First-principles data

crystal	symmetry	case	theory	remark	result	observed
Mn2FePd9	P4/mmm	-	LDA	-	largest spin moment on one atom 3.728 μB	-
Na4CoP2O8	P-1	-	PBE+U	-	largest spin moment on one atom 2.730 μB	-
magnesium ferrite	I41/amd	-	WC	-	largest spin moment on one atom 3.864 μB	MgFe2O4 (spinel, Fd-3m): ordered moment 3.89 μB (for Fe, Fe3+ on tetrahedral A site, 14 mol% Mg on A sites, neutron diffraction)
EuIn2As2	P63/mmc	-1% [1-100] uniaxial strain	GGA-PBEsol	-	largest spin moment on one atom 6.765 μB; energy relative to the unstrained cell 0.562 meV/atom; uniaxial stress, positive in tension -0.668 GPa	-
Ag2NiGaF7 weberite	-	-	r²SCAN	-	largest spin moment on one atom 1.760 μB	-
VCrCl6	-	sheet, +1% uniaxial strain in its plane, at right angles to a shortest lattice vector, other dimensions held	r²SCAN	-	largest spin moment on one atom 2.952 μB	-
MnPtO3	R3c	-	GGA-PBEsol	-	largest spin moment on one atom 3.833 μB	-
LuCoAl	Amm2	-	GGA-PBE	-	largest spin moment on one atom 0.530 μB	-
Sr2FeO3F	P4/nmm	ε_biax = +0.5% in the (001) plane	HSE	-	largest spin moment on one atom 4.172 μB	-
La2RuAlO6	P4/mmm	P = 4 GPa	HSE	doubtful	largest spin moment on one atom 0.771 μB	-
Na3Cr2SbO6	C2/m	-	r²SCAN	-	largest spin moment on one atom 3.670 μB	-
Ba3NiAgHg9	Pmm2	-	GGA-PBE	-	largest spin moment on one atom 0.000 μB	-
Cd2CrP2O9	Cc	-	r²SCAN	-	largest spin moment on one atom 2.060 μB	-
Sr2TiRuO6	P4/mmm	-	HSE	-	largest spin moment on one atom 1.131 μB	-
Ag6Cr2GeF18	P321	-	r²SCAN	-	largest spin moment on one atom 2.760 μB	-
EuPbS2	R-3m	-	GGA-PBE	-	largest spin moment on one atom 6.583 μB	-
Cu2CdPbO4	P4mm	-	GGA-PBEsol	doubtful	largest spin moment on one atom 0.000 μB	-
CsRbVF7	Pmmn	-	r²SCAN	-	largest spin moment on one atom 0.000 μB	-
Zr4CoP	P4/mcc	-	GGA-PBE	-	largest spin moment on one atom 0.000 μB	-
CaFe2ZrO6	R3	-	LDA	-	largest spin moment on one atom 3.582 μB	-
KTlCr2F6	Fm-3m	ε_biax = +1% in the (001) plane	LDA	-	largest spin moment on one atom 3.144 μB	-
SbVP2Cl2	P-6m2	-	GGA-PBE	doubtful	largest spin moment on one atom 0.308 μB	-
HfVSe4	P2/m	ε_biax = -1.5% in the (100) plane	GGA-PBEsol	-	largest spin moment on one atom 1.462 μB	-
TlNiZrF7	Cmcm	-	r²SCAN	-	largest spin moment on one atom 1.790 μB	-